DFT results

Q: What does LAK on r2SCAN geometries give for an O atom (bonded to 4 In at 2.11 to 2.21 Å) in low-density a-InGaZnO4 (ρ = 5.53 g/cm³) (defect-free, melt-quenched sample 6) (remark: such values missed their lab check; a learned potential made the glass)?
A: The quadrupole coupling C_Q of ¹⁷O is 0.97 MHz.

Q: What does LAK on r2SCAN geometries give for an O atom (bonded to 2 In and 1 Ga at 1.84 to 2.12 Å) in amorphous InGaZnO_x (In/Ga/Zn molar ratio 4/2/3) (defect-free, melt-quenched sample 5) (remark: such values missed their lab check; a learned potential made the glass)?
A: The quadrupole coupling C_Q of ¹⁷O is 4.42 MHz.